| crystal | symmetry | method | remark | result |
|---|---|---|---|---|
| P2Ru2Y | Fmmm, orthorhombic | DFT (r2SCAN) | - | calculated E_gap 0.0 eV |
| Ru2FePd5 | I4/mmm | hybrid DFT (HSE06) | not the ground state; doubtful | Hill shear modulus 67.00 GPa; Hill-averaged Young's modulus 177.9 GPa; C11 205.6 GPa; C12 130.8 GPa; C13 162.9 GPa; C33 261.5 GPa |